Simulation summary

HfZrO4 (Pc), Y on Zr's site next to a vacancy of O, on the O site with 1 Hf + 2 Zr neighbours at a mean 2.11 Å, net spin 0 μB at charge +1 and 1 μB at charge 0
functional: DFT-r2SCAN
remark: this method missed its lab check
(+1/0) level relative to the valence band maximum: 3.06 eV
(+1/0) level's depth below the conduction band minimum: 1.41 eV